(010)-oriented TaW3 surface (Immm), 6.7 Å film
functional: HISS
theoretical band gap: 0.00 eV

Zr6N5O (C2/m), (010) surface, 14.5 Å film
functional: r²SCAN
theoretical band gap: 0.00 eV

(010)-oriented InGa2Al2Sb5 surface (Cm), 6.6 Å film
functional: HISS
theoretical band gap: 0.73 eV

tetragonal WO3 (P4/nmm)
functional: GGA-PBEsol
theoretical band gap: 0.57 eV
experimental value: WO3 (monoclinic, P21/c): band gap 2.8 eV

(11-20)-oriented Ti2PtCuAl2 surface (P-6m2), 4.3 Å film
functional: HSE
theoretical band gap: 0.00 eV

CaNi2F6 (C2/m)
functional: PBEsol+DMFT
theoretical band gap: 7.96 eV

Cu2CdSiSe2Te2 (P1)
functional: LDA
theoretical band gap: 0.37 eV

V2AgO6 (P-1)
functional: HISS
theoretical band gap: 2.76 eV